DFT results

CuNiBaSb2 (I-4m2, #119) was studied in DFT-r2SCAN, where its shortest Cu–Sb bond length equals 2.59 Å, its shortest Ni–Sb bond length equals 2.59 Å and its shortest Ba–Sb bond length equals 3.59 Å.
MnWZr (Imma, #74) was studied in DFT-r2SCAN, where its nearest-neighbour W–W distance equals 2.59 Å, its shortest W–Mn bond length equals 2.62 Å and its shortest Zr–Mn bond length equals 3.06 Å.
Within DFT-r2SCAN, AlAg (P-6m2, #187) is found to have a shortest Ag–Al bond length of 2.78 Å.
Al4CuCa2Ge2 (I4/mmm, #139) was studied in DFT-r2SCAN, where its shortest Cu–Al bond length equals 2.49 Å, its shortest Al–Ge bond length equals 2.70 Å and its shortest Ca–Ge bond length equals 3.06 Å.
BiAt (C2/m) was studied in r2SCAN+rVV10, where its nearest-neighbour Bi–Bi distance equals 3.04 Å and its shortest Bi–At bond length equals 3.19 Å.
Within DFT-r2SCAN, Ga6Fe6Yb (Immm, #71) is found to have a nearest-neighbour Fe–Fe distance of 2.49 Å, a shortest Fe–Ga bond length of 2.54 Å and a shortest Yb–Ga bond length of 2.81 Å.
GaPdNiLa (R3m, #160) was studied in DFT-r2SCAN, where its shortest Ni–Ga bond length equals 2.49 Å, its shortest Pd–Ga bond length equals 2.57 Å and its shortest La–Ni bond length equals 2.97 Å.
Within DFT-r2SCAN, Sn3Zn5Ba2 (Ibam, #72) is found to have a nearest-neighbour Zn–Zn distance of 2.63 Å, a shortest Zn–Sn bond length of 2.74 Å and a shortest Ba–Zn bond length of 3.48 Å.
Cs2TlCl3 (R-3c) was studied in r2SCAN+rVV10, where its shortest Tl–Cl bond length equals 3.28 Å and its shortest Cs–Cl bond length equals 3.35 Å.
LaSr4Te5 (I4/mmm, #139) was studied in r2SCAN+rVV10, where its shortest La–Te bond length equals 3.27 Å and its shortest Sr–Te bond length equals 3.30 Å.
Ga3NiSc8 (P63mc, #186) was studied in DFT-r2SCAN, where its shortest Sc–Ni bond length equals 2.48 Å and its shortest Sc–Ga bond length equals 2.76 Å.
Within r2SCAN+U, CoMgGe2O6 (P21/c, #14) is found to have a shortest Ge–O bond length of 1.71 Å, a shortest Mg–O bond length of 2.01 Å and a shortest Co–O bond length of 2.04 Å.
Mo2ScO6 (P21, #4) was studied in r2SCAN+U, where its shortest Mo–O bond length equals 1.88 Å and its shortest Sc–O bond length equals 2.06 Å.
Mo2VB2 (P4/mbm, #127) was studied in DFT-r2SCAN, where its nearest-neighbour B–B distance equals 1.87 Å, its shortest Mo–B bond length equals 2.34 Å and its shortest V–B bond length equals 2.37 Å.
Within DFT-r2SCAN, AgPt3La2As4 (P-4m2, #115) is found to have a shortest Pt–As bond length of 2.49 Å, a shortest Ag–As bond length of 2.63 Å and a shortest La–As bond length of 3.32 Å.
Within DFT-r2SCAN, CuAu2Ge (P4/mmm, #123) is found to have a nearest-neighbour Au–Au distance of 2.72 Å, a shortest Au–Cu bond length of 2.76 Å and a shortest Au–Ge bond length of 2.81 Å.